Computed values

PBE0-D3(BJ)/SMD//B3LYP-D4 with 12 explicit outer waters gives H⁺ dissociation from aqueous [WO$_{2}$(HPO$_{4}$)(OH)(H$_{2}$O)$_{2}$]⁻ to form [WO$_{2}$(HPO$_{4}$)(OH)$_{2}$(H$_{2}$O)]²⁻ (ligand, in any protonation state: phosphate) (remark: the same calculation in ωB97M-V/SMD missed its lab check; the method's mean absolute error on like measurements is 2.2 log units) an acid ionization constant (pK_a) at 25 °C of 4.3.
scalar-relativistic Hartree-Fock predicts that a pair of neutral Ga and Pt atoms in vacuum (lowest-energy state found, separate α and β spatial orbitals) (remark: unlike r2SCAN's) has a net number of unpaired electrons at 0.9 Å of 3 and a net number of unpaired electrons at 1 Å of 3.
LAK on r²SCAN geometries gives an O atom (bonded to 2 In and 2 Ga; 3.72 Å from the defect) at interstitial H (charge +1; as a hydroxyl; nearest metals Zn at 2.3 Å, Zn at 2.4 Å, Zn at 2.4 Å, In at 2.5 Å and Ga at 3.0 Å) in amorphous In-Ga-Zn-O (In:Ga:Zn = 4:2:3) (remark: such values missed their lab check; a learned potential made the glass) a ¹⁷O NMR quadrupolar coupling parameter C_Q of 3.26 MHz.
r²SCAN on r²SCAN+rVV10 geometries gives a free-standing (111) film of 5 cation layers cut from polar orthorhombic (Pca21) HfO2 (polar axis c, with 2 × (F⁻ added on the positive face and O replaced by F on the negative face) per 45 Å² cell) (remark: not checked against measurements; includes the effect of the field from its faces' net charge) an area-normalized excess energy ΔE/2A (average of both faces, relative to the crystal and free HF and H$_{2}$O at 0 K) of 0.454 J m-2, a total energy referenced to the monoclinic (P21/c) bulk crystal and isolated HF and H$_{2}$O at T = 0 K of 189.1 meV per cation and a formation energy per surface charge pair from the bare film and HF, with H$_{2}$O as byproduct (negative values are favorable) of -2.936 eV.
HSE06 (partly with r²SCAN force constants) + T-matrix and Boltzmann transport gives a cadmium substitutional (CdGe) in germanium-I (1E20 defects/cc, defect charge -2, free-carrier scattering off) (remark: the same calculation in r2SCAN missed its lab check on dopants that give free carriers) a mean defect scattering rate of 0.5 THz phonons of 0.053 ns⁻¹, a mean defect scattering rate of 1 THz phonons of 1.1 ns⁻¹, a mean defect scattering rate of 1.5 THz phonons of 31 ns⁻¹, a mean defect scattering rate of 2 THz phonons of 120 ns⁻¹, a mean defect scattering rate of 3 THz phonons of 64 ns⁻¹ and a mean defect scattering rate of 4 THz phonons of 14 ns⁻¹.
HSE06 gives a vacancy–nitrogen defect pair (VGa–NO) in β-gallium sesquioxide in C2/m, No. 12 (charge +3, spin 1/2, on the Ga site with 4 O at a mean 1.84 Å and the O site with 3 Ga at a mean 1.91 Å, about Cs symmetry, nucleus: Ga with 5 O at 1.89 to 2.05 Å, 3.52 Å from the atom with the most spin, mean of 2 alike) (remark: the isotropic part lacks core polarization) a Fermi contact term for ⁶⁹Ga of 7.59 MHz and a ⁶⁹Ga anisotropic hyperfine parameter b (A∥ = a + 2b) of 1.39 MHz.
r²SCAN+rVV10 gives initially bare bixbyite In2O3(111), after replacing 6.8 O per nm² by S (surface unit cell of 1.78 nm²) a mean Bader charge before modification of surface In bonded to 3 S of the added atoms of 1.93 e, an average Bader charge on surface In atoms with 3 added S, after surface modification of 1.59 e, a mean In–O back-bond length before modification, for back bonds that stay intact, surface In bonded to 3 of the added S of 2.262 Å and a mean d(In–O) of intact back bonds, post-modification, surface In with 3 added S of 2.263 Å.
ωB97X-D3(BJ) predicts that gaseous ReH3⁺ (quartet, cation of: rhenium trihydride) has a zero point energy (ZPE) of 0.483 eV.
rev-vdW-DF2 predicts that the transition state for C diffusion into Si-terminated NiSi$_{2}$(111) (θ_C = 2.0 atoms/nm², between the lowest energy minima in the depth ranges 0–2.58 Å and 2.58–5.16 Å) has a height h of C above the top atoms of the bare surface of -3.27 Å, a shortest C–Si distance of 1.83 Å, a shortest C–Ni distance of 1.91 Å and a Bader charge of the carbon atom of -2.12 e.
r2SCAN gives heavily doped SiGe (F-43m) with 1.56% substitution of Ge by Sb ([Sb] = 3.7×10²⁰ cm⁻³) (ordered alloy, neutral dopants in a periodic supercell, undoped r2SCAN lattice parameters, without SOC) (remark: not checked against measurements) an E$_{F}$ − E$_{CBM}$ of the pure host at equal electron concentration with a homogeneous compensating background charge of 0.150 eV.
B3LYP-D4/C-PCM predicts that the first intermediate in the aqueous cleavage of the Si-N bond of Si(NH2)3-N(CH3)2 (a cluster model of SiCN) by F⁻ (3 further explicit waters, etchant at 1 mol/L, associative path; at this point: adduct) has a length of the Si–N bond to the leaving group of 1.889 Å, a Si–F bond distance (new bond) of 1.804 Å and an angle of the new bond relative to the bond to the leaving group of 179 °.
TASK on r²SCAN geometries predicts that ZnO (P63mc) with H on 2.78% of the O sites (1.2×10²¹ cm⁻³) (periodic array of neutral dopants, at the undoped r2SCAN lattice, site symmetry 3m, no spin-orbit coupling) (remark: the same calculation in HSE06 missed its lab check; another form is close in energy, and other methods may prefer it) has an E$_{F}$ relative to the VB edge of 3.142 eV, an increase in the optical gap ΔE$_{g}$,opt of 1.216 eV, an electron Drude effective mass of 0.541 m₀ and a ħω_p of 1.73 eV.